Computed values

HSE06 run on tin disulfide, ultrathin sheet finished: calculated smallest direct gap = 2.732 eV
PBEsol run on BaBiCuTe3 in Cmcm finished: calculated smallest direct gap = 0.868 eV
HSE06+D3(BJ) run on AlGa5N5As in P-6m2 finished: calculated smallest direct gap = 0.960 eV
vdW-DF-C09 run on YNaSn2S4 in P2/m finished: calculated smallest direct gap = 0.770 eV
HSE06 run on Lu3IrO6 in R-3, lattice fixed to that of Sc3IrO6 finished: calculated smallest direct gap = 4.206 eV
DSH run on C4H11NO2Te in Pmn2_1 finished: calculated smallest direct gap = 6.530 eV
DD-r2SCANH run on NaSnCl3 in P1, on the lattice of AgSnCl3 finished: calculated smallest direct gap = 5.310 eV
HSE06+D3 run on C7H8N4S in P2_1 finished: calculated smallest direct gap = 3.869 eV
HSE06 run on calcium tetraborate in Cmcm finished: calculated smallest direct gap = 8.972 eV
HSE06 run on Al8P3Sb5 in P3m1 finished: calculated smallest direct gap = 0.687 eV
HSE06 run on HfZrPtS6 in Cm finished: calculated smallest direct gap = 1.917 eV
HSE06 run on HgAl2Po4 in I-4 finished: calculated smallest direct gap = 0.867 eV
HSE06+D3 run on Hf2Sn2S5Se3 in Pm, lattice fixed to that of Hf2Ti2S5Se3 finished: calculated smallest direct gap = 1.416 eV
DD-r2SCANH+SOC run on delafossite LaCuO2 in R-3m, +1.6% biaxial strain in the (10-10) plane finished: calculated smallest direct gap = 4.603 eV
DD-RSH-CAM run on C6HCl2N3O6 in C2, under 1.5 GPa finished: calculated smallest direct gap = 5.406 eV
evGW0@PBEsol run on Ba2ZrGeO6 in P4/mmm finished: calculated smallest direct gap = 5.468 eV, median energy of the optical transitions = 11.41 eV
HSE06+D3(BJ) run on C14H22Cl2Cu2N4O2 in P-1, at 6 GPa (remark: doubtful: the cell isn't fully relaxed) finished: calculated smallest direct gap = 1.455 eV
HSE06+D3(BJ) run on C4H10Se in P2_1, under 1 GPa finished: calculated smallest direct gap = 4.633 eV, hole mass (harmonic mean over directions) = 3.235 m_e
GW (G0W0@r2SCAN) run on Zn2BiSbO6 in R-3 finished: calculated smallest direct gap = 3.904 eV, median energy of the optical transitions = 8.614 eV
PBEsol run on chalcopyrite silver aluminum selenide in I-42d, biaxially strained by -1% in the (001) plane finished: calculated smallest direct gap = 1.078 eV; vs lab value: unstrained AgAlSe2 (chalcopyrite, I-42d): band gap 2.55 eV
B1WC run on Ti2N2BrI in Pmm2, lattice fixed to that of Hf2N2BrI finished: calculated smallest direct gap = 0.815 eV
TASK run on Na3AsS4 in Pmn21 finished: calculated smallest direct gap = 3.342 eV
HSE06 run on LiTiRhSn in F-43m finished: calculated smallest direct gap = 2.130 eV
evGW0@PBEsol run on Cu2ZnSiS4 in Pc, -4.5% biaxial strain in the (001) plane, other dimensions held finished: calculated smallest direct gap = 2.955 eV; vs lab value: unstrained Cu2ZnSiS4 (wurtz-stannite, Pmn21): smallest direct gap 3.32 eV (300 K)